bixbyite In2O3, Zn incorporated on the In sublattice neighboring Al incorporated on the In sublattice (Zn(In)–Al(In)), charge 0, spin 1/2, on the In site with 6 O at a mean 2.18 Å and the In site with 6 O at a mean 2.19 Å, about C1 symmetry, nucleus: In with 6 O at 2.12 to 2.24 Å, 2.24 Å from the atom with the most spin; r2SCAN on HSE06 geometries (remark: a lower, rearranged state exists); ¹¹⁵In nuclear quadrupole coupling constant: -148 MHz; local spin population from Voronoi analysis: -0.007 electrons